DFT results

rev-vdW-DF2 predicts that a (001) slab of ScZrGe in P4/nmm, #129 (22.5 Å slab) (remark: doubtful: it includes the strain energy of another functional's geometry) has a surface energy of 1.09 J/m².